First-principles data

crystal & space group & method & result \\
\hline
BaSrZr2O6 (barium strontium zirconium oxide) & P-6m2, hexagonal & HSE06 & calculated band-gap energy 4.70 eV \\
La3YO8 (lanthanum yttrium oxide) & Cm, monoclinic & PBEsol & electron effective mass m* 0.72 mₑ \\
FeNi2Ge (iron nickel germanide) & Fm-3m, cubic & HSEsol & calculated band-gap energy 0.00 eV \\
Y2NBi & P4/nmm, tetragonal & PBEsol & K0 77 GPa \\